First-principles data

We ran r2SCAN+rVV10 on the zirconium selenide ZrSe5 (Cmcm) and found that its average QTAIM atomic volume of Zr is 12.9 Å^3 and its average QTAIM atomic volume of Se is 28.7 Å^3.
We ran r2SCAN+U on cesium ferrate (Pnma) and found that its average QTAIM atomic volume of Cs is 34.2 Å^3, its average QTAIM atomic volume of Fe is 7.5 Å^3 and its average QTAIM atomic volume of O is 17.7 Å^3.
When the rubidium cerium plutonium selenide Rb3Ce2PuSe6 (C2/m) is calculated with r2SCAN+rVV10, the average QTAIM atomic volume of Rb is 28.9 Å^3, the average QTAIM atomic volume of Ce is 21.6 Å^3, the average QTAIM atomic volume of Pu is 22.1 Å^3 and the average QTAIM atomic volume of Se is 39.7 Å^3.
When Sr5Pb4 intermetallic (Pnma) is calculated with DFT (r2SCAN), the average QTAIM atomic volume of Sr is 23.4 Å^3 and the average QTAIM atomic volume of Pb is 55.3 Å^3.
When Y3Ir2Ga7 intermetallic (Cmmm) is calculated with DFT (r2SCAN), the average QTAIM atomic volume of Y is 15.9 Å^3, the average QTAIM atomic volume of Ir is 25.8 Å^3 and the average QTAIM atomic volume of Ga is 19.0 Å^3.
When HfMo4 intermetallic (C2/m) is calculated with DFT (r2SCAN), the average QTAIM atomic volume of Hf is 14.0 Å^3 and the average QTAIM atomic volume of Mo is 17.2 Å^3.
We ran DFT (r2SCAN) on scandium monocarbide (Pnma) and found that its average QTAIM atomic volume of Sc is 10.1 Å^3 and its average QTAIM atomic volume of C is 14.8 Å^3.
We ran DFT (r2SCAN) on Pd2InSn2 (Pmmn) and found that its average QTAIM atomic volume of Pd is 19.8 Å^3, its average QTAIM atomic volume of In is 19.0 Å^3 and its average QTAIM atomic volume of Sn is 22.3 Å^3.